formula; symmetry; method; magnetization M [μB per atom]
Mg2Zn3Sn6; Cmcm, No. 63; r²SCAN; 0.00